Calculated properties

C18H10Cl2O2S2 in P-1, No. 2, uniaxial [100] strain of +0.75%
functional: r²SCAN
hole mass (harmonic mean over directions): 5.805 m_e

C3H8ClNO4 in P21/c, No. 14, pressure: 2 GPa
functional: r2SCAN+D3(BJ)-ATM
remark: doubtful
hole mass (harmonic mean over directions): 4.135 m_e

Kr in Fm-3m, No. 225
functional: r²SCAN
remark: doubtful
hole mass (harmonic mean over directions): 2.798 m_e

zinc-blende BN
functional: GGA-PBEsol
hole mass (harmonic mean over directions): 0.519 m_e